With DFT (PBE), we obtain for the point defect Si_Ga in tetragonal gallium(III) phosphide (GaP) (#119) (+1.2% biaxial strain in the (001) plane, 1/16 doping) a unit-cell parameter a of 3.938 Å, a unit cell dimension c of 5.431 Å, an average of the 4 shortest interatomic distances from the doping site of 2.311 Å and a volume change per atom of -0.375 %.